DFT results

## gaseous TiCl4, partial pressure 10 Pa in 100 Pa of N2
PBE0-D3(BJ) results
remark: not checked against measurements
log10 of the equilibrium fraction of formula units that are monomers (100 °C): 0.0
log10 of the equilibrium fraction of formula units that are monomers (200 °C): 0.0
log10 of the equilibrium fraction of formula units that are monomers (300 °C): 0.0
log10 of the equilibrium fraction of formula units that are monomers (400 °C): 0.0

## gaseous WOCl4, partial pressure 10 Pa in 100 Pa of N2
ωB97M-V//PBE0-D3(BJ) results
remark: not checked against measurements
log10 of the equilibrium fraction of formula units that are monomers (100 °C): 0.0
log10 of the equilibrium fraction of formula units that are monomers (200 °C): 0.0
log10 of the equilibrium fraction of formula units that are monomers (300 °C): 0.0
log10 of the equilibrium fraction of formula units that are monomers (400 °C): 0.0